Simulation summary

With HISS, we obtain for a (11-20)-oriented surface of Al3GaN2P2 (space group P3m1, #156) (7.0 Å thick film) a calculated min. direct gap of 2.789 eV.
Calculations on a substitutional Mo impurity at the vanadium site in Ni2Si3V (space group P-4m2, #115) (1 in every 4 substituted) with PBEsol yield a substitution energy E_sub of 0.9 eV.
With PBEsol, we obtain for the (110) surface of NbN (space group I41md) (7.1 Å film) an ionization energy of 2.8 eV.
Calculations on WMnNi2 (space group I4/mmm) with PBEsol yield a volume per atom of 12 Å³ per atom.
With PBEsol+D3, we obtain for a neutral vacancy on the Cu sublattice in CdCu2S3SeSn (space group Cm, #8) (vs. pure elements, 32 atoms/cell) (remark: doubtful: it includes the strain energy of another functional's geometry) a formation energy of 0.8 eV.
With r2SCAN, we obtain for a neutral vacancy on the Tl sublattice in Li2S4ThTl2 (space group C2/m, #12) (36-atom simulation cell) a mean radial shift ⟨Δr⟩ of the defect's first neighbours (negative if inward) of 0.009 Å and a maximum change in position of a host atom of 0.212 Å.
Calculations on Ti4Au4Al3In (space group Imm2) with r2SCAN (remark: doubtful: the average over energy may be far from the value at the Fermi level itself, and can even change the other way) yield a near-Fermi-level density of states (DOS, window half-width ≈ 0.4 eV) of 0.777 states/eV per atom.
Calculations on a substitutional Rh impurity at the W site in alpha-tungstic oxide (space group P4/ncc, #130) (1 in every 8 substituted) with r2SCAN (remark: doubtful: the moment doesn't fit the electron count, so bands are partly filled on this k-mesh) yield a net spin magnetisation per cell of 2.852 μ_B and a maximum local spin moment of 0.986 μ_B.
Calculations on a (110)-oriented surface of AgAl5Ni4 (space group P4/mmm, #123) (8.1 Å thick film) with HSE03 yield a near-Fermi-level density of states (DOS, window half-width ≈ 0.2 eV) of 0.357 states/eV per atom.
With HSE06, we obtain for the (010) surface of In2F3 (space group C2/m) (6.5 Å film) a calculated min. direct gap of 2.185 eV.
Calculations on NaSrVF6 (space group P312) with SOGGA yield a maximum local spin moment of 1.839 μ_B.
Calculations on a (10-10)-oriented surface of aluminium (space group R-3m, #166) (10.7 Å thick film) with HISS (remark: doubtful: it includes the strain energy of another functional's geometry) yield a specific surface energy of 1.0 J/m². In the lab, Al (fcc, Fm-3m) shows a mean surface energy of 1.14 J/m².